First-principles data

| Crystal | Space group | Case | Theory | Remark | Log10 of the vacancies per host atom needed to trap half of the H (100 °C) | Log10 of the vacancies per host atom needed to trap half of the H (400 °C) | Log10 of the vacancies per host atom needed to trap half of the H (800 °C) |
|---|---|---|---|---|---|---|---|
| cubic AlIr | Pm$\bar{3}$m | hydrogen trapped by the iridium vacancy | PBEsol on rescaled r2SCAN geometries | not checked against measurements; the real crystal is probably full of vacancies, unlike this ideal one | -12.1 | -6.9 | -4.5 |
| hexagonal AlTi$_{2}$N | P6$_{3}$/mmc | hydrogen trapped by the nitrogen vacancy | r²SCAN | not checked against measurements | -13.4 | -7.5 | -4.7 |
| orthorhombic TiSi | Pnma | hydrogen trapped by the titanium vacancy | r2SCAN+rVV10 on rescaled r2SCAN geometries | not checked against measurements | -4.2 | -2.5 | -1.7 |
| cubic AlOs | Pm$\bar{3}$m | hydrogen trapped by the aluminum vacancy | r²SCAN | not checked against measurements; the lone vacancy reconstructs, with one Os atom moved from its own site to a site of Al | -12.2 | -6.7 | -4.2 |
| orthorhombic MoN | Pnma | hydrogen trapped by the molybdenum vacancy | r2SCAN+rVV10 on rescaled r2SCAN geometries | not checked against measurements | -21.6 | -12.2 | -7.8 |
| hexagonal TaB$_{2}$ | P6/mmm | hydrogen trapped by the boron vacancy | PBEsol on rescaled r2SCAN geometries | not checked against measurements; the real crystal is probably full of vacancies, unlike this ideal one | -22.0 | -12.4 | -7.9 |
| tetragonal IrO$_{2}$ | P4$_{2}$/mnm | hydrogen trapped by the iridium vacancy | r²SCAN | not checked against measurements | -26.4 | -15.0 | -9.7 |
| RuAl | Pm-3m | H trapped at a vacancy of Ru | PBEsol on rescaled r2SCAN geometries | not checked against measurements | -8.2 | -4.7 | -3.1 |